Computed values

| formula | case | theory | remark | energy of mixing from WS2 and WSe2 as such sheets [meV/atom] |
|---|---|---|---|---|
| W3Se5S | two-dimensional structure | rev-vdW-DF2 | doubtful: the cell and its end members may not have kept one structure | 0.261 |
| W3SeS5 | sheet | r²SCAN | doubtful: the cell and its end members may not have kept one structure | 0.363 |